the cesium cerium scandium sulfide CsCeScS5 in Cmcm was studied in r²SCAN, where its r2SCAN E_g w/o SOC equals 0.72 eV.